{"compound": "tetragonal P42/nmc ZrO2 with Si and Ce substituting 3.12% and 3.12% of the cations, respectively", "system": "stress-free, one quasi-random Zr30SiCeO64 cell", "method": "GGA-PBEsol", "remark": "the same calculation in r2SCAN+rVV10 missed its lab check", "orientationally averaged static dielectric constant, clamped cell": 42.8, "ε_min^S (static, smallest principal value)": 22.9, "median principal value of the static relative permittivity tensor, constant strain": 51.8, "largest principal static dielectric constant at fixed strain": 53.7}
{"compound": "perovskite-phase SrZrO3 with Hf occupying 4 of the Zr sites in 8 formula units", "system": "one quasi-random cell, stress-free, space group P-1, pseudocubic axes a ≤ b ≤ c, single domain at 0 K and fixed strain", "method": "GGA-PBEsol", "remark": "the same calculation in r2SCAN+rVV10 missed its lab check", "⟨εs⟩": 33.8, "static k-value in the a direction": 35.2, "static dielectric constant along b": 32.8, "zero-frequency relative permittivity for E ∥ c": 33.3}
{"compound": "rutile TiO2 with 1 Y for Ti and 1 V for Ti in 16 formula units", "system": "lowest arrangement found, stress-free, space group P1, the ideal rutile cell's axes a ≤ b, single domain at 0 K and fixed strain", "method": "LDA", "remark": "the same calculation in r2SCAN+rVV10 missed its lab check; the rutile cell can't hold a distortion that may lower it; the cell is polar, so this may be a frozen ferroelectric's response; undoped rutile TiO2 comes out much too soft", "⟨εs⟩": 206, "static k-value in the a direction": 174, "static dielectric constant along b": 168, "zero-frequency relative permittivity for E ∥ c": 276}
{"compound": "tetragonal P42/nmc HfO2 with Y and Mo substituting 12.5% and 6.25% of the cations, respectively", "system": "stress-free, one quasi-random Hf26Y4Mo2O64 cell", "method": "HSE", "remark": "the same calculation in r2SCAN+rVV10 missed its lab check; the tetragonal cell is distorted, and is tetragonal only on average", "orientationally averaged static dielectric constant, clamped cell": 29.2, "ε_min^S (static, smallest principal value)": 22.7, "median principal value of the static relative permittivity tensor, constant strain": 30.4, "largest principal static dielectric constant at fixed strain": 34.6}
{"compound": "Hf0.75Zr0.25O2:Ti (6.25 cat%) in the monoclinic P21/c phase", "system": "stress-free, one quasi-random Hf23Zr7Ti2O64 cell", "method": "r²SCAN+rVV10", "orientationally averaged static dielectric constant, clamped cell": 19.0, "ε_min^S (static, smallest principal value)": 15.2, "median principal value of the static relative permittivity tensor, constant strain": 19.9, "largest principal static dielectric constant at fixed strain": 22.0}
{"compound": "rock-salt MgO with 1 B for Mg and 1 N for O in 16 formula units", "system": "lowest arrangement found, stress-free, space group Cm, pseudocubic axes a ≤ b ≤ c, single domain at 0 K and fixed strain", "method": "LDA", "remark": "the same calculation in r2SCAN+rVV10 missed its lab check; r2SCAN+rVV10 misses the rise in permittivity seen in real (Be,Mg)O films", "⟨εs⟩": 9.81, "static k-value in the a direction": 9.57, "static dielectric constant along b": 9.93, "zero-frequency relative permittivity for E ∥ c": 9.93}
{"compound": "P42/nmc tetragonal Hf0.25Zr0.75O2, Gd on 6.25% of cation sites, compensating O vacancies on 1.56% of O sites", "system": "stress-free, one quasi-random Zr23Hf7Gd2O63 cell", "method": "HSE", "remark": "the same calculation in r2SCAN+rVV10 missed its lab check", "orientationally averaged static dielectric constant, clamped cell": 39.3, "ε_min^S (static, smallest principal value)": 21.4, "median principal value of the static relative permittivity tensor, constant strain": 45.0, "largest principal static dielectric constant at fixed strain": 51.6}
{"compound": "tetragonal P42/nmc Hf0.5Zr0.5O2 with Ge and Ce substituting 3.12% and 3.12% of the cations, respectively", "system": "stress-free, one quasi-random Hf15Zr15GeCeO64 cell", "method": "HSE", "remark": "the same calculation in r2SCAN+rVV10 missed its lab check; functionals disagree widely", "orientationally averaged static dielectric constant, clamped cell": 57.1, "ε_min^S (static, smallest principal value)": 19.4, "median principal value of the static relative permittivity tensor, constant strain": 71.0, "largest principal static dielectric constant at fixed strain": 81.0}
{"compound": "Y-W co-doped m-ZrO2 (P21/c), 6.25 cat% Y and 3.12 cat% W", "system": "stress-free, one quasi-random Zr29Y2WO64 cell", "method": "r²SCAN", "orientationally averaged static dielectric constant, clamped cell": 20.7, "ε_min^S (static, smallest principal value)": 16.7, "median principal value of the static relative permittivity tensor, constant strain": 21.7, "largest principal static dielectric constant at fixed strain": 23.6}
{"compound": "Ga-substituted polar orthorhombic Hf0.25Zr0.75O2 with Ga on 12.5% of cation sites and 3.12% of the O sites vacant to compensate it", "system": "stress-free, one quasi-random Zr21Hf7Ga4O62 cell", "method": "r²SCAN", "remark": "the polar phase is strongly distorted", "orientationally averaged static dielectric constant, clamped cell": 27.8, "static dielectric constant along the long a axis at fixed strain": 20.6, "static dielectric constant along b at fixed strain": 28.3, "low-frequency dielectric constant along [001], the polar axis, at constant strain": 34.4}